Simulation summary

GGA-PBEsol predicts that Hf3ZrO8 (space group P-4m2) (-2% biaxial strain in the (001) plane) has a reciprocal of the direction-averaged inverse hole effective mass of 1.142 m0, a strain energy of 17.60 meV per atom and an average in-plane normal stress (+ tensile, − compressive) of -12.90 GPa.
GGA-PBEsol gives PbSrInSbO6 (space group F-43m) (constrained to the PbSrBiSbO6 lattice) (remark: doubtful: the gap is so narrow that the bands may be inverted) a reciprocal of the direction-averaged inverse hole effective mass of 1.303 m0.
GGA-PBEsol predicts that BaSrInVO6 (space group F-43m) (remark: doubtful) has a reciprocal of the direction-averaged inverse hole effective mass of 1.220 m0.
GFN1-xTB (tight binding) predicts that Mo3S2Se4 (space group Cm) has a reciprocal of the direction-averaged inverse hole effective mass of 1.514 m0.
r²SCAN predicts that Rb2KAu3Sb2 (space group R-3m) has a reciprocal of the direction-averaged inverse hole effective mass of 0.513 m0.
GAM predicts that Ga2Al4P3As3 (space group P3m1) has a reciprocal of the direction-averaged inverse hole effective mass of 0.326 m0, a Voigt–Reuss–Hill shear modulus of 46.69 GPa, a VRH-averaged elastic modulus E of 114.5 GPa, an elastic stiffness c11 of 138.1 GPa and an elastic stiffness c12 of 42.65 GPa.
HSE predicts that LaLuO3 (space group P2/c) (remark: doubtful) has a reciprocal of the direction-averaged inverse hole effective mass of 1.163 m0.
GGA-PBEsol predicts that Na3CrI6 (space group P-31c) (remark: doubtful) has a reciprocal of the direction-averaged inverse hole effective mass of 2.402 m0.
r²SCAN predicts that K2HgSiTe4 (space group I-42m) (+1.5% axial strain along [001] at fixed cross-section) (remark: doubtful) has a reciprocal of the direction-averaged inverse hole effective mass of 0.799 m0.
r²SCAN gives wurtzite BP (sheared by +2.25% between the [1-100] and [11-20] axes) a reciprocal of the direction-averaged inverse hole effective mass of 0.343 m0, a strain energy of 3.434 meV per atom and a tangential stress of 4.201 GPa.
HSE06+D3(BJ) gives C5H8NO3PS (space group P21/c) (at 3 GPa) (remark: doubtful) a reciprocal of the direction-averaged inverse hole effective mass of 3.702 m0.
PBEsol+D3(BJ) gives C8H10N2 (space group P21/c) a reciprocal of the direction-averaged inverse hole effective mass of 1.684 m0.
GGA-PBEsol gives Na2SrSe2 (space group P-3m1) a reciprocal of the direction-averaged inverse hole effective mass of 1.280 m0, a Voigt–Reuss–Hill shear modulus of 19.61 GPa, a VRH-averaged elastic modulus E of 49.21 GPa, an elastic stiffness c11 of 59.39 GPa and an elastic stiffness c12 of 21.80 GPa.
GGA-PBEsol predicts that ordered Mg0.6Hg0.4Se (space group I-4m2) (+1.5% equibiaxial strain in (001)) has a reciprocal of the direction-averaged inverse hole effective mass of 0.277 m0, a strain energy of 1.397 meV per atom and an average in-plane normal stress (+ tensile, − compressive) of 0.546 GPa.
vdW-DF-cx predicts that AlGaS2Se (space group Cmc21) (-0.8% biaxial strain in the (010) plane) has a reciprocal of the direction-averaged inverse hole effective mass of 0.960 m0.
GGA-PBEsol gives K2MoOCl5 (space group I4mm) (-2% uniaxial strain along [100]) a reciprocal of the direction-averaged inverse hole effective mass of 1.897 m0, a maximum local spin moment of 0.807 Bohr magnetons, a strain energy of 0.746 meV per atom and an axial stress under uniaxial loading (tensile positive) of -0.438 GPa.
r²SCAN gives Ba2Lu2O5 (space group Ima2) (biaxially strained by +1.5% in the (100) plane, cell otherwise fixed) (remark: doubtful) a reciprocal of the direction-averaged inverse hole effective mass of 0.905 m0.
r²SCAN gives Rb2CuBrCl2I (space group Amm2) (remark: not the ground state; doubtful) a reciprocal of the direction-averaged inverse hole effective mass of 3.396 m0.
rVV10 gives InSbS2 (space group R3m) (+0.75% biaxial strain in the (0001) plane) a reciprocal of the direction-averaged inverse hole effective mass of 0.273 m0, a strain energy of 0.615 meV per atom and an average in-plane normal stress (+ tensile, − compressive) of 0.498 GPa.
r²SCAN predicts that AsPTe2S4 (space group P1) (remark: doubtful) has a reciprocal of the direction-averaged inverse hole effective mass of 0.696 m0.
BLYP+D3 predicts that LuAgS2 (space group I41md) (under 3 GPa) (remark: doubtful) has a reciprocal of the direction-averaged inverse hole effective mass of 0.453 m0.
DFT-LDA gives C10H10Cl4N2Pt (space group C2/m) (under 1.5 GPa) (remark: doubtful) a reciprocal of the direction-averaged inverse hole effective mass of 4.259 m0.
GGA-PBEsol predicts that GeTeF6 (space group R-3) has a reciprocal of the direction-averaged inverse hole effective mass of 0.158 m0.
rVV10 gives C5H13Cl3N2Mg (space group P21) (remark: doubtful) a reciprocal of the direction-averaged inverse hole effective mass of 5.187 m0.